Computed values

* tetragonal Y₂RuNi₃P₄ in P4̄m2, S substitutional on P (site 2 of 3), 1 out of 16: DFT (PBEsol) substitutional energy 0.39 eV
* Zr3CoSi3 in C2/m: r2SCAN meta-GGA a 9.952 Å, cell parameter along the b axis 3.842 Å, c 12.82 Å
* tetragonal CaAl₂Se₄ (100) in I422, 3.7-Å-thick slab: r2SCAN meta-GGA valence band maximum below the vacuum level 6.20 eV
* monoclinic Sr₅SnSe₆ (010) in C2/m, 19.6-Å-thick slab: r2SCAN meta-GGA surface energy γ 0.74 J/m²